Calculated properties

[ωB97M-V//r2SCAN+rVV10] amorphous HfO2 with 6.7×10¹⁴ F atoms/cm², reaction Hf* + 4 F* + SiH4(g) → Hf vacancy + HfHF3(g) + SiH3F(g) at a top Hf atom (originally bonded to 5 F and 1 O), 1.19 nm² cell (remark: r2SCAN+rVV10 missed its lab check on which materials etch; one patch of a glass that a learned potential made; the surface is metastable, as it has a lower form): overall reaction energy per removed atom = 5.39 eV